Computed values

When a 2D sheet of monoclinic indium monoselenide (2-layer stack) is calculated with HSE06@PBE, the ionization potential is 5.77 eV.
We ran DFT-PBEsol on the (11-20) surface of BaPbH6 (R-3m) (3.6 Å film) and found that its ionization potential is 4.43 eV.